| Formula | Space group | Method | DOS within ~0.4 eV of EF [states/eV per atom] |
|---|---|---|---|
| Ta2Nb2VMoN6 | P-6 | TPSS | 0.344 |